Relaxed structures from a DFT study of Al on Si's site next to O on N's site in Si2N2O (Cmc21)

They can include metastable forms, forms that only their symmetry keeps from distorting, and reference structures, such as a clean host or a free molecule. Many lattices were held, and may come from another functional. Learned potentials proposed many of the starting structures, and made any amorphous part.

A supercell with the defect (1 Al, 63 N, 33 O and 63 Si atoms, charge +1, net moment 1 μB), relaxed in HSE06:
160
Lattice="4.4423 8.2515 -9.7118 -4.4423 -8.2515 -9.7118 -13.327 -2.7505 0" pbc="T T T"
N -1.943 -0.683 -18.669
Si -11.76 -3.575 -17.006
Si -10.453 -0.825 -16.998
Si -7.304 -0.843 -16.985
Si -1.579 -0.826 -16.996
O -8.877 -1.154 -16.775
O -13.33 -3.881 -16.748
N -11.372 -2.07 -16.246
N -6.375 -2.073 -16.242
N -2.493 -2.072 -16.242
N -6.944 0.671 -16.225
N -1.969 0.68 -16.239
Si -10.449 -4.668 -14.596
Si -7.31 -4.671 -14.566
Si -11.757 -1.911 -14.584
Si -6.003 -1.926 -14.567
Si -2.861 -1.922 -14.571
Si -10.459 0.824 -14.561
Si -1.581 0.832 -14.571
Si -7.318 0.819 -14.544
O -8.887 -4.344 -14.321
O -4.433 -1.601 -14.326
O -8.887 1.138 -14.309
O -0.002 1.143 -14.332
N -10.835 -6.177 -13.831
N -11.379 -3.432 -13.828
N -6.379 -3.433 -13.816
N -2.475 -3.422 -13.811
N -10.832 -0.689 -13.806
N -6.93 -0.688 -13.81
N -1.94 -0.678 -13.812
N -6.392 2.072 -13.816
N -2.499 2.076 -13.817
Si -10.458 -6.357 -12.192
Si -11.797 -3.538 -12.19
Si -7.293 -6.308 -12.132
Si -5.981 -3.571 -12.149
Si -2.845 -3.57 -12.141
Si -10.441 -0.841 -12.137
Si -7.298 -0.838 -12.135
Si -1.583 -0.825 -12.14
Si -6.018 1.923 -12.14
Si -2.875 1.925 -12.145
Si -1.573 4.666 -12.146
Si 1.573 4.66 -12.139
O -8.902 -6.52 -11.851
O -13.324 -3.922 -11.892
O -4.412 -3.886 -11.911
O -8.873 -1.167 -11.9
O -4.446 1.605 -11.904
O -0.002 4.348 -11.902
O -10.89 -4.834 -11.484
N -15.261 -7.566 -11.377
N -11.374 -7.556 -11.388
N -6.862 -4.826 -11.388
N -11.341 -2.117 -11.366
N -6.363 -2.07 -11.384
N -2.471 -2.072 -11.373
N -10.841 0.657 -11.38
N -6.938 0.677 -11.389
N -1.956 0.678 -11.389
N -6.396 3.429 -11.387
N -2.499 3.431 -11.385
N 1.955 6.166 -11.384
Si -16.188 -10.177 -9.718
Si -11.806 -7.493 -9.733
Si -14.927 -7.417 -9.704
Si -6.006 -7.432 -9.72
Si -7.222 -4.656 -9.717
Al -10.399 -4.551 -9.724
Si -11.795 -1.902 -9.696
Si -5.976 -1.91 -9.713
Si -2.849 -1.906 -9.704
Si -10.456 0.82 -9.709
Si -7.31 0.821 -9.717
Si -1.586 0.844 -9.715
Si -6.018 3.578 -9.717
Si -2.88 3.576 -9.714
Si -1.552 6.304 -9.719
Si 1.586 6.321 -9.712
O -13.334 -7.092 -9.456
O -4.433 -7.11 -9.499
O -8.766 -4.303 -9.512
O -4.412 -1.542 -9.479
O -8.883 1.137 -9.475
O -0.027 1.248 -9.534
O -4.449 3.913 -9.477
O 0.009 6.648 -9.473
N -15.274 -8.928 -8.956
N -11.361 -8.942 -8.957
N -6.89 -6.174 -8.961
N -6.288 -3.428 -8.958
N -10.837 -0.684 -8.95
N -6.93 -0.687 -8.963
N -1.907 -0.674 -8.951
N -6.389 2.068 -8.965
N -2.525 2.068 -8.955
N -6.938 4.821 -8.96
N -1.946 4.813 -8.957
N 1.952 4.815 -8.956
N -10.893 -6.207 -8.942
N -11.501 -3.397 -8.925
N -2.503 -3.422 -8.945
Si -7.298 -6.319 -7.306
Si -11.793 -3.552 -7.259
Si -5.991 -3.579 -7.278
Si -2.868 -3.578 -7.268
Si -10.456 -0.831 -7.278
Si -7.311 -0.838 -7.295
Si -1.58 -0.821 -7.267
Si -6.02 1.919 -7.296
Si -2.882 1.925 -7.28
Si -1.566 4.664 -7.284
Si 1.579 4.669 -7.284
O -8.896 -6.652 -7.151
Si -10.47 -6.331 -7.22
O -13.347 -3.899 -6.959
O -4.43 -3.919 -6.991
O -8.883 -1.158 -7.046
O -4.453 1.607 -7.027
O 0.005 4.345 -7.044
N -15.258 -7.571 -6.526
N -10.85 -4.816 -6.531
N -6.945 -4.816 -6.538
N -11.384 -2.059 -6.506
N -6.38 -2.07 -6.531
N -2.509 -2.065 -6.525
N -10.823 0.681 -6.526
N -6.944 0.677 -6.541
N -1.957 0.689 -6.522
N -6.397 3.43 -6.541
N -2.501 3.434 -6.527
Si -7.319 -4.669 -4.864
Si -6.008 -1.926 -4.861
Si -2.871 -1.927 -4.851
Si -10.454 0.829 -4.856
Si -7.319 0.82 -4.878
Si -1.58 0.828 -4.851
Si -10.47 -4.664 -4.849
Si -11.764 -1.91 -4.84
O -8.894 -4.353 -4.632
O -4.442 -1.605 -4.598
O -8.88 1.148 -4.607
O -0.01 1.163 -4.599
N -11.39 -3.425 -4.096
N -6.4 -3.427 -4.102
N -2.496 -3.437 -4.098
N -10.828 -0.673 -4.091
N -6.925 -0.673 -4.105
N -1.949 -0.683 -4.1
N -2.519 2.065 -4.099
Si -11.757 -3.575 -2.424
Si -10.452 -0.823 -2.424
Si -7.304 -0.84 -2.445
Si -1.579 -0.834 -2.43
O -13.331 -3.878 -2.176
O -8.872 -1.125 -2.175
N -11.36 -2.071 -1.672
N -6.381 -2.067 -1.677
N -1.983 0.666 -1.671
